[transition-state theory on RPBE with r2SCAN+rVV10's prefactor] Sn/Cu(100) (single adatom) (remark: the same calculation in r2SCAN+rVV10 missed its lab check on barriers): rate per path of hopping in the easiest direction (25 °C) = 130000 s⁻¹, rate per path of hopping in the easiest direction (100 °C) = 3.8e+06 s⁻¹, rate per path of hopping in the easiest direction (250 °C) = 1.8e+08 s⁻¹, rate per path of hopping in the easiest direction (400 °C) = 1.5e+09 s⁻¹
[PBEsol on HSE06 geometries] ordered Hf0.5Zr0.5O2 (Pc), hafnium-site cobalt, polar orthorhombic phase, Hf and Zr in alternate (001) planes, charge -1, spin 2, about C1 symmetry, nucleus: Co with 6 O at 1.86 to 2.22 Å, part of the defect and with the most spin: net spin on the atom (in its Voronoi cell) = 2.925 electrons
[DFT (r2SCAN)] interstitial H atom diffusing along the (101) twin boundary of MnP-prototype NiSi (remark: not checked against measurements; some host atoms leave their sites in the lowest form): migration barrier (along [010]) = 0.75 eV, migration barrier (along [-101]) = 0.94 eV, migration barrier in the easiest direction minus the bulk's = 0.48 eV, migration barrier in the easiest direction minus the bulk's, plus the segregation energy = -0.30 eV
[hybrid DFT (HSE06)] near-interfacial V_O defect with one H atom added, a-HfO2 on a-InGaZnO4, a-HfO2 side of interface 1, d = 5.7 Å (remark: one site in one model; a lower structure may be missing; the passivant doesn't stay bonded at the defect; includes a wider rearrangement of the stack; not checked against measurements): binding energy (positive if bound) relative to interstitial H 5.6 Å into the amorphous HfO2 (Fermi level at the VBM of amorphous InGaZnO4) = 0.13 eV, binding energy (positive if bound) relative to interstitial H 5.6 Å into the amorphous HfO2 (Fermi level at mid-gap of amorphous InGaZnO4) = 0.13 eV, binding energy (positive if bound) relative to interstitial H 5.6 Å into the amorphous HfO2 (Fermi level at the CBM of amorphous InGaZnO4) = 0.13 eV
[r2SCAN+rVV10] a 6-atom Ru cluster on hydroxylated monoclinic HfO2(-111), with 2.3 terminal OH and 2.3 bridging OH per nm², unreacted with the surface (remark: this method missed its lab check; rests on an intact structure that is metastable against reacting with the surface; the flat form may be barely stable, or a saddle; the flat form isn't level): energy of the heaped or upright form less the flat-lying form = -3.13 eV
[DFT (r2SCAN)] monoclinic Ga2O3, complex formed by oxygen-site sulfur and gallium-site zinc, charge +1, on the O site with 3 Ga at 1.84 to 1.94 Å and the Ga site with 6 O at 1.94 to 2.07 Å, atom: O with 1 S at 1.71 Å and 2 Ga at 1.96 to 2.18 Å, 1.7 Å from the defect: Bader charge of O (ground state) = -1.16 e, change in the Bader charge of O (from the perfect crystal) = 0.14 e
[hybrid DFT (HSE06)] HfSiO4 (I41/amd), Y on Hf's site next to a vacancy of O, charge 0, spin 1/2, about Cs symmetry, nucleus: Si with 3 O at 1.61 to 1.62 Å, with the most spin (remark: this charge is never the stable one; the isotropic part lacks core polarization): isotropic ²⁹Si hyperfine coupling a = -554 MHz, axial ²⁹Si hyperfine coupling b (A∥ = a + 2b) = -43.9 MHz
[r2SCAN on r2SCAN+rVV10 geometries] GaN(10-10) (clean surface), surface Ga atom (bonded to 3 N, and to F of the adsorbate; 0.1 Å below the adsorbate-free surface's top heavy atom; Ga-N 1.89 to 1.99 Å, Ga-adsorbate F 1.92 Å) beside intact adsorbed WF6, adsorbate coverage of 1.01 per nm² (remark: partly dissociated, with a bond stretched by over 18%): Bader charge of Ga (ground state) = 1.73 e, Bader charge of Ga (with the core hole, counting its charge) = 2.04 e
[hybrid DFT (HSE06)] Al1 N1, complex formed by nitrogen-site oxygen and aluminum-site titanium, charge -1, spin 3/2, about C1 symmetry, nucleus: Al with 3 N at 1.90 to 1.95 Å and 1 O at 1.91 Å, 2.85 Å from the atom with the most spin (remark: the isotropic part lacks core polarization): isotropic ²⁷Al hyperfine coupling a = 42.8 MHz, axial ²⁷Al hyperfine coupling b (A∥ = a + 2b) = 5.68 MHz
[r2SCAN+rVV10] one Zr atom on a free-standing octahedral (1T) HfSe2 monolayer missing one Se atom from the upper face and a nearest Se atom from the lower face (remark: not checked against measurements; the empty opening is metastable; assumes that the spin changes freely): barrier to pass through the sheet from where it lands = 1.17 eV, barrier to pass through the sheet from its deepest site = 1.22 eV
[r2SCAN on r2SCAN+rVV10 geometries] H/Ru(0001) (1 ML, fcc hollow), surface Ru atom (bonded to 4 H and 9 Ru, and to Si of the adsorbate; 0.3 Å above the adsorbate-free surface's top heavy atom; one of 2 alike) beside intact adsorbed SiH3(NMe2), adsorbate coverage of 0.99 per nm²: Bader charge of Ru (ground state) = 0.02 e, Bader charge of Ru (with the core hole, counting its charge) = -0.27 e
[optB88-vdW//rev-vdW-DF2] the reaction CoH(PF3)3* → Co(PF3)3* + H* on Co(0001) (remark: this method puts whole depositions too far uphill; a bond is so stretched that an adsorbate may be little more than its pieces; a ligand is bound by another atom than usual): reaction energy (each species adsorbed separately) = -0.18 eV
[DD-PBE0 on HSE06 geometries] 4H-SiC (P63mc), C on Si's site next to O on C's site, 4H polytype, charge +1, spin 1/2, on the hexagonal site of C and the quasi-cubic site of Si, about Cs symmetry, nucleus: O with 3 Si at 1.83 Å, part of the defect, 2.79 Å from the atom with the most spin: isotropic ¹⁷O hyperfine coupling a = -35.4 MHz, axial ¹⁷O hyperfine coupling b (A∥ = a + 2b) = -1.33 MHz, quadrupole coupling eQVzz/h of ¹⁷O = 6.62 MHz, net spin on the atom (in its Voronoi cell) = 0.018 electrons
[DFT (r2SCAN)] W at the Σ9 (114)[1-10] symmetric tilt grain boundary in fcc Ir, substituting for Ir 2.9 Å from the boundary plane, one solute atom per 1.25 nm² (remark: this method missed its lab check): segregation energy from a substitutional site in bulk Ir (negative if bound) = 0.01 eV
[ωB97M-V/C-PCM//B3LYP-D4] the aqueous cleavage of the Si-Si bond of SiH(SiH3)2-SiH3 (a cluster model of silicon) by HF2⁻, 6 further explicit waters, etchant at 1 mol/L, associative path (remark: this method missed its lab check; no saddle was found, so a constrained structure stands in for it): Gibbs energy of the second transition state relative to the separated reactants (Si-Si breaks, 25 °C) = 125.7 kJ/mol
[DFT (r2SCAN)] amorphous gallium-zinc oxide (1:1 Ga:Zn), Ga atom (with a share of the trapped electrons; neighbours O at 1.83, 1.91 and 1.97 Å; nearest metal Zn at 2.34 Å; 4.07 Å from the defect) at interstitial H (charge -1; as a hydroxyl; nearest metals Zn at 2.2 Å, Zn at 2.3 Å, Zn at 2.4 Å, Zn at 2.5 Å and Zn at 2.8 Å) (remark: a learned potential made the glass; metals trap two of the electrons; includes a lasting rearrangement of the glass): gain of s electrons in the atom's sphere (relative to the same atom without the defect) = 0.13
[ωB97M-V/SMD//B3LYP-D4] H3O⁺-assisted hydrolysis of Ge(SiH3)3–SiH3 (a cluster mimicking SiGe) at the Ge–Si bond in water, explicit solvation by 3 further H2O, 1 mol dm⁻³ etchant, direct mechanism involving no adduct, as an alternative to the lowest route found (remark: this method missed its lab check; ωB97M-V's barriers for Ge and SiGe are far above those from measured etch rates): Gibbs energy barrier at 25 °C (largest rise from the reactants or any minimum reached first) = 212.0 kJ/mol
[rev-vdW-DF2//r2SCAN+rVV10] silanol-terminated SiO2(101) in the α-cristobalite structure, α_OH = 4.9 OH/nm² (single silanols only), reaction O-Sb(OEt)2* + H2O → O-Sb(OH)(OEt)* + EtOH (co-reactant's ligand exchange; following O-H* + Sb(OEt)3 → O-Sb(OEt)2* + EtOH; the grafted Sb is bonded to one O of the surface), cell cross-section 1.63 nm² parallel to the surface (remark: not checked against measurements): adsorption energy before reaction (negative if bound) = -0.74 eV, reaction energy (from the separated reactants to the separated products) = 0.25 eV, reaction energy (from the separated reactants to the separated products, at the best site found) = 0.13 eV, reaction energy (from the separated reactants to the adsorbed products, before desorption) = 0.11 eV, desorption energy of the gaseous product = 0.14 eV
[DFT (r2SCAN)] As1 Ga1, complex formed by arsenic-site silicon and a vacant arsenic site, net magnetization 1 μB (q = +1), 0 μB (q = 0) (remark: one charge is never the lowest (negative U); one charge would lose its carrier to a band; this method missed its lab check): transition level above valence band (+1/0) = -0.09 eV, transition level below conduction band (+1/0) = 1.05 eV
[RPBE//r2SCAN+rVV10] SnF4 (001), ligand transfer F* + BCl3 → Cl* + BFCl2, which hands Cl to a top Sn atom (originally bonded to 6 F; already with 2 Cl in place of as many F), simulation cell with a 1.65 nm² cross-section parallel to the surface (remark: not checked against measurements; the product has a lower form): reaction energy (from the separated reactants to the separated products) = -0.73 eV
[DFT (r2SCAN)] amorphous Ga-Zn oxide (Ga:Zn = 2:1), O atom (bonded to 2 Ga and 2 Zn; 2.91 Å from the defect) (the higher in coupling of 2 such) at an O vacancy holding one H (charge +1; as H on metal; the missing O was bonded to 3 Ga; nearest metals Ga at 1.6 Å, Ga at 2.7 Å, Ga at 3.2 Å, Ga at 3.4 Å and Zn at 3.4 Å) (remark: such values missed their lab check; a learned potential made the glass): quadrupole coupling C_Q of ¹⁷O = 2.35 MHz, field-gradient asymmetry η = 0.28
[DD-PBE0 on HSE06 geometries] bixbyite In2O3 (Ia-3), Ti on In's site next to interstitial O, charge +2, spin 1/2, on the In site with 6 O at a mean 2.19 Å, about C1 symmetry: net spin on all the In atoms = 0.00 electrons, net spin on all the O atoms = 1.02 electrons, net spin on all the Ti atoms = -0.02 electrons
[TASK] near-interface N_O with added H in a-SiO2/a-InGaZnO4 (model 2), a-InGaZnO4 side of interface 1, d = 6.4 Å (remark: one site in one model; one charge is only metastable; the glass itself may hold the carrier; its depth differs with its charge; the same calculation in HSE06 missed its lab check): transition level above valence band of amorphous InGaZnO4 (+1/0) = -0.12 eV
[transition-state theory with Eckart tunneling on PBE0-D3(BJ)//ωB97X-D3(BJ)] protolytic elimination of HF from RuOF4 + H2O2 to form RuO(OOH)F3 in the gas phase (remark: the same calculation in ωB97M-V missed its lab check on rates): log10 of the rate constant in cm³ molecule⁻¹ s⁻¹ (100 °C, high-pressure limit) = -14.8, log10 of the rate constant in cm³ molecule⁻¹ s⁻¹ (200 °C, high-pressure limit) = -14.7, log10 of the rate constant in cm³ molecule⁻¹ s⁻¹ (300 °C, high-pressure limit) = -14.5, log10 of the rate constant in cm³ molecule⁻¹ s⁻¹ (400 °C, high-pressure limit) = -14.4
[r2SCAN+rVV10] amorphous InGaZnO4 surface with 6.9 OH groups per nm², band of the antisymmetric Si-Cl stretch of Cl bonded to Si (2 modes per cell) at the reacting site after the step O-H* + O-Si(SiCl3)Cl2* → (O)2Si(SiCl3)Cl* + HCl (earlier: Si2Cl6 binds at O-H and loses Cl as HCl; SiCl3 = trichlorosilyl), cell covering 1.2 square nanometres (remark: not checked against measurements; one small patch, and a learned potential made the glass; the product may have lower forms): infrared intensity (per cell, field normal to the surface) = 69 km/mol
[r2SCAN ΔSCF on r2SCAN+rVV10 geometries] bare Pt(111), C atom (in C9H15Pt; bonded to 3 H and Pt; 5.7 Å above the adsorbate-free surface's top heavy atom) of the adsorbed product of the step Pt(MeCp)Me3 → C9H15Pt* + H* (Pt(MeCp)Me3 dissociates at a C-H bond of the ring's methyl), coverage 0.94 per nm² (remark: not checked against measurements; the program warned about the relaxation's electronic state; the product may have lower forms; a charge-transfer final state, so the main line may lie higher): core-level C 1s binding-energy shift (relative to C bonded to 3 H and Pt in gaseous Pt(MeCp)Me3, after adding the adsorbate-free surface's work function) = 0.34 eV, final-state (screening) part of the C 1s shift (relative to C bonded to 3 H and Pt in gaseous Pt(MeCp)Me3, after adding the adsorbate-free surface's work function) = -1.85 eV
[harmonic transition-state theory on rev-vdW-DF2] CH3CH(CH3)OH* → CH3CH(CH3)O* + H* on Rh(111) with 2.5 Me-amd per nm², 1.57 nm² cell, Me-amd: N,N'-dimethylacetamidinate (remark: this method missed its lab check on clean surfaces' barriers; may be too fast, as any rise to the separated fragments isn't counted): log10 of the forward rate constant in s⁻¹ (200 °C) = 6.4, log10 of the forward rate constant in s⁻¹ (300 °C) = 7.3, log10 of the forward rate constant in s⁻¹ (400 °C) = 8.0
[CCSD(T)//ωB97X-D3(BJ)] gas-phase dissociative electron attachment e⁻ + AlMe2(CH2Ph) → AlMe2 + CH2Ph⁻ (remark: not checked against measurements): thermochemical threshold energy at 0 K = 2.19 eV
[CCSD(T)//PBE0-D3(BJ)] gas-phase reaction RhBr3 → RhBr2 + Br (remark: not checked against measurements; a ground state's spin is unsure; the program warned about an electronic state): bond dissociation enthalpy at 298 K = 184.7 kJ/mol
[DD-PBE0] F on O's site in amorphous In-Ga-Zn oxide (In:Ga:Zn = 3:1:1) (remark: a learned potential made the glass; not checked against measurements; the sites that gave a value needn't be typical; some of the neutral vacancies are shallow in r2SCAN, and may ionise in a larger cell): standard deviation over sites of the Fermi level, counted upwards from the conduction band minimum, at which the ion takes two electrons and parts into a neutral O vacancy and a distant ion (charge +1) = 0.31 eV
[r2SCAN with HSE06 band edges] PbZrO3 (Pbam), interstitial N (remark: a lower state may be missing; the guest may have taken a host atom's site; a further charge may be stable): lowest stable charge = -3 e
[PBEsol on rescaled r2SCAN geometries] AuAl2 (Fm-3m), free-standing 0.83 nm diameter [100] nanowire, 18 atoms per repeat, as Al12Au6: density of states at the Fermi level = 0.480 states/(eV atom)